Relaxed structures from a DFT study of these cases:
- P on Ge's site with added H near the interface of pseudomorphic Si0.5Ge0.5 on Si(001)
- P on Ge's site near the interface of pseudomorphic Si0.5Ge0.5 on Si(001)

They can include metastable forms and reference structures, such as a clean host or a free molecule. Learned potentials proposed many of the starting structures, and made any amorphous part.

A periodic cell (Ge59HPSi180), relaxed in r2SCAN:
241
Lattice="12.174 0 0 0 12.174 0 0 0 33.1968" pbc="T T T"
Ge 7.911 0.585 0.7
Si 11.591 1.808 0.685
Si 3.045 3.012 0.74
Si 6.675 4.255 0.678
Ge 10.347 5.46 0.674
Ge 1.836 6.66 0.722
Si 5.468 7.954 0.695
Ge 9.122 9.15 0.707
Ge 0.631 10.3 0.71
Si 4.27 11.562 0.735
Ge 0.027 0.009 2.119
Si 3.654 1.196 2.12
Ge 7.253 2.442 2.113
Ge 10.998 3.618 2.106
Si 2.416 4.807 2.118
Ge 6.074 6.096 2.056
Ge 9.787 7.304 2.133
Si 1.233 8.484 2.13
Si 4.897 9.75 2.101
Si 8.487 10.947 2.128
Si 1.865 0.596 3.521
Si 5.449 1.779 3.52
Ge 9.129 3.027 3.524
Si 0.629 4.245 3.524
Ge 4.232 5.463 3.504
Ge 7.901 6.708 3.523
Si 11.638 7.863 3.519
Ge 3.064 9.13 3.513
Si 6.692 10.343 3.508
Ge 10.322 11.54 3.512
Ge 1.229 2.414 4.942
Ge 4.868 3.608 4.944
Si 0.026 6.051 4.891
Si 3.654 7.289 4.91
Si 7.287 8.537 4.891
Ge 10.994 9.68 4.905
Si 2.469 10.98 4.906
Si 6.093 12.153 4.889
Ge 9.728 1.196 4.989
Ge 8.5 4.857 4.965
Si 7.854 0.597 6.323
Ge 10.397 5.458 6.347
Ge 1.847 6.644 6.313
Ge 5.485 7.881 6.297
Ge 9.121 9.055 6.311
Ge 0.647 10.385 6.332
Si 4.284 11.57 6.257
Si 11.582 1.797 6.367
Si 3.044 3.039 6.36
Si 6.691 4.205 6.354
Ge 3.688 1.188 7.711
Si 7.268 2.398 7.713
Si 10.998 3.606 7.72
Si 2.47 4.835 7.743
Ge 4.855 9.759 7.693
Ge 8.544 10.95 7.697
Si 0.017 0.013 7.764
Ge 6.097 6.031 7.765
Si 9.723 7.254 7.76
Ge 1.199 8.494 7.752
Si 1.861 0.575 9.107
Si 5.49 1.85 9.139
Ge 9.14 2.985 9.07
Ge 0.64 4.204 9.148
Si 4.25 5.428 9.149
Si 7.94 6.671 9.143
Ge 6.7 10.352 9.14
Si 10.381 11.496 9.093
Ge 11.52 7.859 9.201
Ge 3.041 9.131 9.174
Ge 9.736 1.117 10.489
Si 1.322 2.357 10.498
Si 4.833 3.626 10.532
Ge 8.522 4.823 10.531
Si 10.918 9.736 10.544
Si 2.416 10.98 10.526
Ge 6.118 0.052 10.568
Si 0.049 6.021 10.58
Ge 3.665 7.247 10.577
Ge 7.313 8.49 10.563
Ge 11.666 1.662 11.806
Si 3.046 3.026 11.943
Si 9.108 9.234 11.944
Ge 0.598 10.334 11.921
Ge 4.223 11.601 11.944
Si 7.949 0.633 11.988
Ge 6.651 4.231 11.956
Ge 10.342 5.547 11.972
Si 1.828 6.626 11.967
Si 5.487 7.884 11.965
H 11.258 2.894 12.643
Si 3.671 1.261 13.348
Si 2.389 4.817 13.345
Ge 1.215 8.469 13.338
Ge 4.886 9.729 13.335
Si 7.368 2.444 13.352
Ge 6.029 6.083 13.418
Ge 9.657 7.41 13.363
Si 8.553 11.013 13.353
Si 0.006 12.127 13.356
P 10.701 4.394 13.967
Ge 1.833 0.621 14.72
Si 10.37 11.571 14.735
Ge 5.51 1.855 14.77
Si 9.077 3.119 14.825
Si 0.597 4.33 14.809
Si 4.17 5.446 14.792
Si 7.889 6.672 14.791
Ge 11.532 7.954 14.804
Ge 3.058 9.082 14.786
Ge 6.731 10.393 14.763
Ge 9.744 1.233 16.135
Si 6.085 0.02 16.187
Ge 1.189 2.462 16.166
Si 4.855 3.684 16.177
Si 8.467 4.891 16.208
Ge 0.038 6.126 16.25
Si 3.649 7.262 16.198
Ge 7.31 8.509 16.188
Si 10.947 9.805 16.179
Ge 2.44 10.963 16.191
Si 7.892 0.631 17.546
Si 3.051 3.076 17.55
Si 11.546 1.847 17.58
Si 6.649 4.305 17.574
Si 10.313 5.48 17.559
Si 1.866 6.749 17.63
Si 5.45 7.911 17.564
Si 9.154 9.16 17.562
Si 0.58 10.375 17.568
Si 4.283 11.591 17.566
Si 12.163 0.023 18.93
Si 3.647 1.243 18.914
Si 7.286 2.461 18.907
Si 10.934 3.673 18.931
Si 2.441 4.886 18.939
Si 6.061 6.112 18.948
Si 9.742 7.321 18.918
Si 1.216 8.57 18.949
Si 4.861 9.752 18.918
Si 8.515 10.981 18.913
Si 1.823 0.63 20.28
Si 5.471 1.845 20.279
Si 9.11 3.056 20.283
Si 0.6 4.275 20.281
Si 4.251 5.494 20.312
Si 7.909 6.718 20.28
Si 11.562 7.924 20.288
Si 3.042 9.169 20.299
Si 6.692 10.358 20.275
Si 10.336 11.584 20.284
Si 6.079 0.012 21.636
Si 9.726 1.232 21.645
Si 1.211 2.451 21.643
Si 8.514 4.887 21.641
Si 12.172 6.099 21.647
Si 7.301 8.538 21.645
Si 10.947 9.753 21.642
Si 4.87 3.664 21.655
Si 3.639 7.328 21.653
Si 2.432 10.987 21.656
Si 7.903 0.616 23.003
Si 11.558 1.838 23.001
Si 3.038 3.055 23.005
Si 6.696 4.273 23.009
Si 10.343 5.488 23.002
Si 1.818 6.711 23.011
Si 5.474 7.926 23.004
Si 9.126 9.142 23.006
Si 0.6 10.363 23.003
Si 4.261 11.584 23.009
Si 12.165 0.012 24.364
Si 3.65 1.232 24.368
Si 7.303 2.443 24.365
Si 10.953 3.662 24.364
Si 2.432 4.881 24.365
Si 6.083 6.098 24.366
Si 9.735 7.312 24.364
Si 1.207 8.536 24.366
Si 4.865 9.751 24.363
Si 8.515 10.966 24.366
Si 1.822 0.618 25.722
Si 5.477 1.835 25.725
Si 9.13 3.046 25.726
Si 0.606 4.271 25.724
Si 4.259 5.483 25.724
Si 7.912 6.7 25.726
Si 11.559 7.922 25.728
Si 3.039 9.138 25.721
Si 6.691 10.352 25.725
Si 10.342 11.572 25.726
Si 6.083 0.004 27.082
Si 9.738 1.222 27.09
Si 1.216 2.444 27.083
Si 4.87 3.657 27.086
Si 8.52 4.87 27.086
Si 12.171 6.095 27.087
Si 3.646 7.309 27.079
Si 7.301 8.524 27.085
Si 10.95 9.746 27.088
Si 2.432 10.964 27.078
Si 7.908 0.608 28.445
Si 11.569 1.828 28.445
Si 3.045 3.047 28.443
Si 6.696 4.256 28.448
Si 10.347 5.477 28.446
Si 1.826 6.7 28.445
Si 5.474 7.907 28.438
Si 9.124 9.133 28.448
Si 0.61 10.354 28.44
Si 4.258 11.567 28.44
Si 0.012 0.003 29.805
Si 3.65 1.216 29.802
Si 7.299 2.427 29.811
Si 10.96 3.65 29.808
Si 2.439 4.873 29.804
Si 6.08 6.081 29.803
Si 9.73 7.301 29.804
Si 1.219 8.531 29.801
Si 4.868 9.734 29.791
Si 8.518 10.96 29.809
Si 1.838 0.601 31.176
Si 5.466 1.821 31.172
Si 9.132 3.031 31.163
Si 0.621 4.249 31.162
Si 4.261 5.473 31.175
Si 7.901 6.69 31.163
Si 11.563 7.913 31.151
Si 3.05 9.129 31.162
Si 6.685 10.344 31.157
Si 10.357 11.568 31.155
Si 9.768 1.214 32.525
Si 1.237 2.428 32.539
Si 4.846 3.639 32.543
Si 8.487 4.848 32.509
Si 0.008 6.084 32.492
Si 3.67 7.312 32.526
Si 7.281 8.517 32.517
Si 10.96 9.739 32.503
Si 2.474 10.951 32.535
Si 6.058 12.158 32.521

A periodic cell (Ge59HPSi180, charge +1, net moment 1 μB), relaxed in r2SCAN:
241
Lattice="12.174 0 0 0 12.174 0 0 0 33.1968" pbc="T T T"
Ge 7.911 0.587 0.699
Si 11.591 1.81 0.684
Si 3.045 3.014 0.74
Si 6.674 4.256 0.676
Ge 10.346 5.463 0.673
Ge 1.835 6.663 0.722
Si 5.467 7.957 0.694
Ge 9.121 9.153 0.705
Ge 0.631 10.303 0.709
Si 4.269 11.565 0.734
Ge 0.027 0.011 2.117
Si 3.653 1.198 2.119
Ge 7.251 2.445 2.111
Ge 10.998 3.62 2.104
Si 2.416 4.81 2.117
Ge 6.073 6.098 2.053
Ge 9.787 7.307 2.13
Si 1.233 8.486 2.129
Si 4.896 9.753 2.1
Si 8.487 10.95 2.126
Si 1.865 0.598 3.519
Si 5.448 1.782 3.518
Ge 9.129 3.03 3.52
Si 0.628 4.247 3.522
Ge 4.232 5.467 3.501
Ge 7.9 6.711 3.519
Si 11.638 7.865 3.516
Ge 3.064 9.133 3.511
Si 6.692 10.346 3.506
Ge 10.321 11.543 3.509
Ge 1.228 2.416 4.94
Ge 4.866 3.612 4.941
Si 0.026 6.053 4.887
Si 3.655 7.293 4.907
Si 7.286 8.539 4.886
Ge 10.994 9.683 4.901
Si 2.47 10.983 4.904
Si 6.094 12.158 4.887
Ge 9.726 1.199 4.986
Ge 8.498 4.859 4.959
Si 7.854 0.602 6.322
Si 6.69 4.208 6.349
Ge 10.396 5.462 6.34
Ge 1.846 6.647 6.309
Ge 5.486 7.885 6.295
Ge 9.122 9.055 6.304
Ge 0.646 10.389 6.33
Si 4.286 11.571 6.255
Si 11.58 1.797 6.363
Si 3.042 3.043 6.358
Ge 3.691 1.191 7.706
Si 7.264 2.403 7.711
Si 10.998 3.61 7.711
Si 2.47 4.84 7.74
Ge 1.203 8.497 7.746
Ge 4.859 9.762 7.693
Ge 8.541 10.949 7.688
Si 0.015 0.016 7.765
Ge 6.097 6.032 7.761
Si 9.723 7.256 7.754
Si 1.862 0.577 9.102
Si 5.488 1.854 9.139
Ge 9.139 3.003 9.062
Ge 0.632 4.218 9.142
Si 4.249 5.434 9.146
Si 7.939 6.678 9.138
Ge 6.704 10.358 9.141
Si 10.377 11.49 9.087
Ge 11.52 7.866 9.193
Ge 3.042 9.137 9.169
Ge 9.702 1.117 10.473
Si 1.34 2.38 10.488
Si 4.829 3.632 10.528
Ge 8.515 4.832 10.534
Si 10.918 9.733 10.546
Si 2.42 10.985 10.524
Ge 6.117 0.057 10.569
Si 0.053 6.035 10.58
Ge 3.669 7.255 10.571
Ge 7.312 8.49 10.562
Ge 11.712 1.506 11.708
Si 9.114 9.207 11.947
Ge 0.605 10.325 11.915
Ge 4.225 11.601 11.943
Si 7.945 0.624 12.002
Si 3.052 3.032 11.955
Ge 6.647 4.232 11.955
Ge 10.341 5.566 11.975
Si 1.834 6.632 11.962
Si 5.487 7.888 11.964
H 11.234 2.826 12.778
Si 3.678 1.26 13.347
Si 2.395 4.832 13.346
Ge 1.225 8.466 13.34
Ge 4.886 9.731 13.336
Si 7.364 2.451 13.355
Ge 6.026 6.083 13.412
Ge 9.66 7.401 13.399
Si 8.556 10.995 13.357
Si 0.019 12.1 13.383
P 10.834 4.01 13.691
Ge 1.844 0.633 14.729
Si 10.358 11.58 14.742
Ge 5.511 1.854 14.776
Si 9.069 3.138 14.84
Si 0.608 4.347 14.82
Si 4.174 5.453 14.796
Si 7.868 6.69 14.8
Ge 11.538 7.983 14.808
Ge 3.06 9.091 14.79
Ge 6.727 10.396 14.766
Ge 9.746 1.246 16.148
Si 6.085 0.021 16.192
Ge 1.187 2.469 16.179
Si 4.855 3.685 16.174
Si 8.477 4.925 16.216
Ge 12.17 6.139 16.243
Si 3.644 7.266 16.197
Ge 7.301 8.523 16.201
Si 10.94 9.821 16.194
Ge 2.439 10.968 16.198
Si 7.89 0.633 17.552
Si 11.548 1.85 17.593
Si 3.057 3.078 17.556
Si 6.657 4.294 17.563
Si 10.307 5.488 17.587
Si 1.853 6.732 17.61
Si 5.443 7.912 17.571
Si 9.149 9.165 17.57
Si 0.581 10.378 17.574
Si 4.284 11.591 17.572
Si 12.164 0.023 18.94
Si 3.646 1.242 18.918
Si 7.289 2.461 18.913
Si 10.935 3.672 18.943
Si 2.437 4.885 18.94
Si 6.071 6.108 18.942
Si 9.737 7.334 18.934
Si 1.209 8.558 18.939
Si 4.859 9.752 18.924
Si 8.516 10.985 18.92
Si 1.824 0.631 20.286
Si 5.47 1.849 20.282
Si 9.109 3.058 20.292
Si 0.601 4.276 20.289
Si 4.255 5.493 20.306
Si 7.906 6.719 20.288
Si 11.564 7.927 20.296
Si 3.036 9.161 20.294
Si 6.69 10.362 20.279
Si 10.335 11.586 20.292
Si 6.078 0.015 21.639
Si 1.21 2.451 21.649
Si 8.514 4.889 21.648
Si 7.299 8.541 21.649
Si 10.947 9.756 21.649
Si 9.725 1.234 21.653
Si 4.867 3.666 21.657
Si 12.172 6.101 21.653
Si 3.643 7.327 21.651
Si 2.429 10.981 21.654
Si 7.902 0.618 23.007
Si 11.557 1.84 23.007
Si 3.038 3.056 23.009
Si 6.693 4.275 23.012
Si 10.343 5.489 23.008
Si 1.822 6.711 23.012
Si 5.473 7.928 23.007
Si 9.126 9.142 23.01
Si 0.601 10.364 23.008
Si 4.258 11.582 23.008
Si 12.165 0.013 24.369
Si 3.648 1.231 24.368
Si 7.301 2.445 24.368
Si 10.952 3.664 24.369
Si 2.432 4.882 24.369
Si 6.082 6.101 24.369
Si 9.735 7.314 24.369
Si 1.209 8.536 24.368
Si 4.864 9.753 24.366
Si 8.514 10.967 24.369
Si 1.821 0.62 25.724
Si 5.476 1.834 25.726
Si 9.129 3.048 25.728
Si 0.605 4.272 25.727
Si 4.259 5.485 25.727
Si 7.911 6.701 25.729
Si 11.56 7.923 25.729
Si 3.039 9.14 25.723
Si 6.69 10.353 25.727
Si 10.341 11.574 25.729
Si 6.083 0.005 27.084
Si 9.737 1.223 27.092
Si 1.216 2.446 27.085
Si 4.87 3.657 27.087
Si 8.519 4.872 27.088
Si 12.171 6.096 27.089
Si 3.646 7.311 27.081
Si 7.301 8.526 27.087
Si 10.95 9.747 27.09
Si 2.432 10.966 27.081
Si 7.907 0.61 28.446
Si 11.569 1.83 28.446
Si 3.044 3.048 28.445
Si 6.695 4.257 28.449
Si 10.346 5.479 28.448
Si 1.825 6.702 28.447
Si 5.473 7.909 28.439
Si 9.124 9.134 28.449
Si 0.61 10.355 28.441
Si 4.257 11.568 28.441
Si 0.011 0.005 29.806
Si 3.65 1.218 29.803
Si 7.298 2.428 29.812
Si 10.96 3.651 29.808
Si 2.439 4.875 29.805
Si 6.079 6.082 29.803
Si 9.73 7.303 29.805
Si 1.218 8.532 29.802
Si 4.867 9.735 29.792
Si 8.518 10.961 29.809
Si 1.838 0.603 31.176
Si 5.466 1.823 31.172
Si 9.132 3.033 31.163
Si 0.621 4.251 31.162
Si 4.261 5.476 31.176
Si 7.9 6.692 31.163
Si 11.563 7.915 31.151
Si 3.05 9.131 31.162
Si 6.684 10.345 31.157
Si 10.357 11.57 31.155
Si 9.768 1.216 32.525
Si 1.237 2.43 32.538
Si 4.846 3.641 32.542
Si 8.487 4.85 32.508
Si 0.008 6.086 32.491
Si 3.67 7.314 32.525
Si 7.28 8.518 32.516
Si 10.96 9.741 32.502
Si 2.474 10.954 32.534
Si 6.057 12.159 32.52

A periodic cell (Ge59HPSi180, charge +1, net moment 1 μB), relaxed in r2SCAN:
241
Lattice="12.174 0 0 0 12.174 0 0 0 33.1968" pbc="T T T"
Ge 7.904 0.605 0.697
Si 11.585 1.828 0.681
Si 3.041 3.033 0.735
Si 6.671 4.274 0.681
Ge 10.341 5.481 0.676
Ge 1.829 6.681 0.724
Si 5.46 7.973 0.697
Ge 9.111 9.172 0.711
Ge 0.62 10.322 0.703
Si 4.263 11.581 0.731
Ge 0.02 0.033 2.113
Si 3.651 1.221 2.112
Ge 7.246 2.461 2.114
Ge 10.992 3.639 2.104
Si 2.41 4.827 2.115
Ge 6.072 6.12 2.06
Ge 9.781 7.328 2.135
Si 1.219 8.511 2.124
Si 4.886 9.773 2.1
Si 8.472 10.974 2.131
Si 1.858 0.634 3.508
Si 5.439 1.804 3.52
Ge 9.121 3.056 3.521
Si 0.62 4.273 3.521
Ge 4.224 5.488 3.5
Ge 7.894 6.747 3.531
Si 11.629 7.896 3.52
Ge 3.044 9.168 3.504
Si 6.672 10.381 3.513
Ge 10.311 11.574 3.505
Si 6.07 0.014 4.907
Ge 1.218 2.444 4.939
Ge 4.855 3.631 4.941
Si 0.018 6.081 4.886
Si 3.631 7.323 4.886
Si 7.279 8.585 4.896
Ge 10.987 9.723 4.901
Si 2.464 11.03 4.895
Ge 9.718 1.227 4.988
Ge 8.488 4.887 4.96
Si 7.844 0.633 6.325
Si 6.677 4.237 6.348
Ge 10.383 5.5 6.337
Ge 1.838 6.678 6.306
Ge 5.451 7.934 6.266
Ge 9.117 9.123 6.318
Ge 0.641 10.458 6.314
Si 4.251 11.619 6.284
Si 11.569 1.834 6.367
Si 3.029 3.072 6.36
Si 7.251 2.428 7.711
Si 10.984 3.648 7.71
Si 2.46 4.866 7.741
Ge 6.047 6.082 7.716
Si 9.71 7.305 7.739
Ge 1.214 8.567 7.698
Ge 4.843 9.795 7.694
Ge 8.548 11.016 7.732
Si 0.002 0.064 7.781
Ge 3.64 1.24 7.753
Si 5.478 1.878 9.143
Ge 9.124 3.04 9.059
Ge 0.617 4.259 9.142
Si 4.24 5.458 9.145
Si 7.878 6.742 9.069
Ge 11.53 7.969 9.123
Ge 6.691 10.387 9.14
Si 1.799 0.64 9.176
Ge 3.029 9.168 9.171
Si 10.385 11.586 9.151
Ge 8.438 4.905 10.434
Si 4.838 3.654 10.53
Si 0.067 6.149 10.482
Si 10.911 9.777 10.548
Si 2.402 11.01 10.536
Ge 6.098 0.074 10.567
Ge 9.716 1.227 10.563
Si 1.262 2.459 10.588
Ge 3.651 7.273 10.574
Ge 7.297 8.516 10.553
Ge 10.267 5.792 11.684
Si 9.105 9.225 11.939
Ge 0.593 10.349 11.928
Ge 4.218 11.603 11.95
Si 7.923 0.627 12.003
Ge 11.625 1.737 11.997
Si 3.068 3.044 11.96
Ge 6.668 4.24 11.953
Si 1.811 6.64 11.96
Si 5.481 7.891 11.959
H 10.687 4.487 12.764
Si 2.4 4.828 13.344
Ge 1.222 8.476 13.339
Ge 4.886 9.727 13.337
Si 3.678 1.258 13.356
Si 7.37 2.441 13.358
Ge 6.029 6.08 13.404
Ge 9.659 7.401 13.362
Si 8.553 11 13.357
Si 0.015 12.103 13.423
P 11.079 3.303 13.696
Ge 1.867 0.594 14.755
Ge 5.521 1.832 14.78
Si 9.129 2.988 14.838
Si 0.663 4.199 14.822
Si 4.186 5.432 14.792
Si 7.893 6.648 14.774
Ge 11.542 7.927 14.787
Ge 3.069 9.063 14.79
Ge 6.736 10.367 14.767
Si 10.361 11.526 14.766
Ge 9.735 1.149 16.212
Ge 1.258 2.406 16.244
Si 4.873 3.66 16.174
Si 8.546 4.86 16.153
Ge 12.161 6.043 16.182
Si 3.653 7.235 16.193
Ge 7.319 8.477 16.188
Si 10.946 9.753 16.194
Ge 2.455 10.924 16.212
Si 6.093 12.162 16.196
Si 6.71 4.247 17.522
Si 7.881 0.566 17.594
Si 11.566 1.803 17.604
Si 3.111 3.034 17.599
Si 10.325 5.441 17.577
Si 1.844 6.665 17.569
Si 5.459 7.872 17.562
Si 9.154 9.118 17.574
Si 0.585 10.332 17.572
Si 4.299 11.551 17.58
Si 3.679 1.194 18.944
Si 7.303 2.426 18.915
Si 10.95 3.631 18.943
Si 2.452 4.851 18.94
Si 6.104 6.061 18.916
Si 9.749 7.286 18.927
Si 1.212 8.498 18.917
Si 4.877 9.709 18.924
Si 8.518 10.925 18.944
Si 0.002 12.15 18.947
Si 1.837 0.592 20.291
Si 5.494 1.816 20.3
Si 9.122 3.025 20.293
Si 0.615 4.244 20.288
Si 4.28 5.461 20.29
Si 7.92 6.68 20.284
Si 11.573 7.888 20.29
Si 3.042 9.114 20.277
Si 6.695 10.314 20.297
Si 10.344 11.547 20.299
Si 1.221 2.418 21.648
Si 8.524 4.856 21.649
Si 3.661 7.292 21.642
Si 10.959 9.718 21.649
Si 2.439 10.938 21.647
Si 6.096 12.154 21.648
Si 9.735 1.201 21.654
Si 4.876 3.639 21.657
Si 0.008 6.068 21.652
Si 7.309 8.498 21.657
Si 7.915 0.59 23.015
Si 11.566 1.814 23.007
Si 3.045 3.033 23.008
Si 6.7 4.251 23.014
Si 10.351 5.464 23.008
Si 1.835 6.683 23.005
Si 5.48 7.899 23.011
Si 9.135 9.113 23.012
Si 0.61 10.335 23.006
Si 4.265 11.553 23.005
Si 3.654 1.206 24.364
Si 7.308 2.422 24.369
Si 10.959 3.641 24.369
Si 2.438 4.859 24.368
Si 6.088 6.076 24.373
Si 9.744 7.289 24.371
Si 1.221 8.51 24.365
Si 4.873 9.729 24.366
Si 8.526 10.941 24.372
Si 0 12.162 24.366
Si 1.826 0.604 25.723
Si 5.478 1.817 25.724
Si 9.133 3.033 25.729
Si 0.609 4.257 25.727
Si 4.261 5.468 25.729
Si 7.916 6.685 25.73
Si 11.569 7.906 25.729
Si 3.045 9.124 25.723
Si 6.697 10.337 25.727
Si 10.349 11.556 25.73
Si 9.741 1.21 27.091
Si 1.22 2.433 27.084
Si 4.872 3.643 27.087
Si 8.523 4.859 27.09
Si 0.001 6.083 27.091
Si 3.65 7.298 27.083
Si 7.305 8.513 27.087
Si 10.957 9.733 27.09
Si 2.436 10.953 27.08
Si 6.087 12.166 27.083
Si 7.908 0.605 28.445
Si 11.569 1.825 28.446
Si 3.045 3.043 28.445
Si 6.696 4.252 28.449
Si 10.347 5.474 28.448
Si 1.826 6.698 28.448
Si 5.475 7.904 28.44
Si 9.127 9.129 28.448
Si 0.612 10.35 28.442
Si 4.259 11.563 28.441
Si 0.011 0.002 29.805
Si 3.65 1.216 29.803
Si 7.299 2.426 29.812
Si 10.96 3.649 29.808
Si 2.44 4.873 29.805
Si 6.08 6.08 29.803
Si 9.73 7.301 29.806
Si 1.218 8.53 29.804
Si 4.867 9.733 29.793
Si 8.518 10.959 29.807
Si 1.835 0.609 31.175
Si 5.464 1.83 31.172
Si 9.13 3.04 31.163
Si 0.619 4.258 31.162
Si 4.259 5.483 31.176
Si 7.897 6.697 31.165
Si 11.559 7.921 31.153
Si 3.048 9.136 31.163
Si 6.682 10.35 31.157
Si 10.353 11.576 31.153
Si 9.764 1.225 32.523
Si 1.235 2.439 32.536
Si 4.846 3.653 32.542
Si 8.485 4.858 32.511
Si 0.005 6.095 32.493
Si 3.666 7.322 32.527
Si 7.276 8.527 32.519
Si 10.95 9.751 32.502
Si 2.47 10.962 32.532
Si 6.054 12.168 32.518
